DFT results

| Crystal | Symmetry | Theory | Formation energy [eV/atom] | measured |
|---|---|---|---|---|
| cubic Ir6Li2B | Fm-3m | r²SCAN | -0.09 | - |
| ilmenite-type LiNbO3 | R-3 | HSE06 | -2.63 | LiNbO3 (hexagonal, R3c): formation enthalpy = -1365.2 kJ/mol (298 K) |
| orthorhombic PaRbCsF7 | Cmme | r2SCAN+rVV10 | -3.74 | - |
| orthorhombic TaCaF7 | Pmmn | HSE06 | -3.67 | - |
| Ba2OTe | C2/c | HSE06 | -2.28 | - |
| orthorhombic Al2CdTiZr3 | Pmmm | r²SCAN | -0.35 | - |
| tetragonal AgKCs2F6 | I4/mmm | r2SCAN+rVV10 | -2.37 | - |
| monoclinic AgF3 | C2/c | r²SCAN | -1.15 | - |